HSE06 predicts that a nearest-neighbor S_O–Sn_Hf pair in monoclinic HfO₂ (P2₁/c, #14) (remark: the host may rearrange around S_O–Sn_Hf(+6); S_O–Sn_Hf(+6) may not be converged; a level of S_O–Sn_Hf may be missing) has a net spin moment (charge +6) of 0 μB.
HSE06 gives a nearest-neighbor Mg_Zr–Y_Zr pair in monoclinic O₂Zr (P2₁/c, #14) (remark: the host may rearrange around Mg_Zr–Y_Zr(+1)) a net spin moment (charge +1) of 2 μB.
HSE06 gives a nearest-neighbor C_Al–C_Al pair in sapphire (Al₂O₃) (remark: C_Al–C_Al(-6) may not be converged) a net spin moment (charge -6) of 0 μB.
HSE06 gives a nearest-neighbor S_N–Fᵢ pair in wurtzite GaN (P6₃mc, #186) a net spin moment (charge 0) of 0 μB.
HSE06 predicts that a nearest-neighbor F_O–Si_Hf pair in HfO₄Zr (Pc, #7) (an ordered alloy) (remark: some electrons of F_O–Si_Hf(-2) may be the host's own) has a net spin moment (charge -2) of 1 μB.
HSE06 gives a B_Si center in low quartz (O₂Si) a net spin moment (charge +1) of 2 μB, a net spin moment (charge 0) of 1 μB and a net spin moment (charge -1) of 0 μB.
HSE06 gives B on C's site next to Mg on Si's site in 4H-SiC (P63mc) (remark: B_C–Mg_Si can rearrange into a lower defect) a net spin moment (charge -1) of 0 μB, a net spin moment (charge -2) of 1 μB and a net spin moment (charge -3) of 0 μB.
HSE06 gives Ga on Si's site next to Se on Si's site in diamond cubic Si (Fd-3m) a net spin moment (charge +1) of 0 μB and a net spin moment (charge 0) of 1 μB.